Computed values

| Formula | Symmetry | Functional | Remark | Result |
|---|---|---|---|---|
| monoclinic GeN$_{4}$Sc$_{2}$Zn | Pm | optB86b-vdW | doubtful | harmonic mean of the directional hole effective masses 2.383 m₀ |
| CsSrH2F | P4/mmm | optB88-vdW | doubtful | harmonic mean of the directional hole effective masses 0.731 m₀ |
| monoclinic S$_{3}$SeTe$_{2}$Zn$_{6}$ | C2 | PBEsol | - | harmonic mean of the directional hole effective masses 0.271 m₀; G$_{VRH}$ 28.99 GPa; E$_{Hill}$ 75.63 GPa; highest Γ-point phonon frequency of the simulation cell 294.2 cm-1; energy of mixing ΔE$_{mix}$ (reference states: Zn$_{2}$STe and Zn$_{2}$SSe, both in space group P$\bar{4}$m2) 3.290 meV atom⁻¹; ν$_{H}$ 0.304 |
| monoclinic Ag$_{2}$SSiSrTe$_{3}$ | Cm | BEEF-vdW | - | harmonic mean of the directional hole effective masses 0.608 m₀ |
| tetragonal Mg$_{2}$P$_{2}$Sr | I4/mmm | r2SCAN | - | harmonic mean of the directional hole effective masses 0.501 m₀ |
| monoclinic ClHIK | Pm | r2SCAN | doubtful | harmonic mean of the directional hole effective masses 1.458 m₀ |
| trigonal ordered Mg$_{0.5}$Hg$_{0.5}$Te | P3m1 | r2SCAN | - | harmonic mean of the directional hole effective masses 0.159 m₀ |
| triclinic In$_{3}$PSe$_{2}$Te$_{2}$Zn | P1 | BEEF-vdW | - | harmonic mean of the directional hole effective masses 0.183 m₀; energy of mixing ΔE$_{mix}$ (reference states: ZnIn$_{3}$PTe$_{4}$ and ZnIn$_{3}$PSe$_{4}$, both in space group P1) 6.037 meV atom⁻¹ |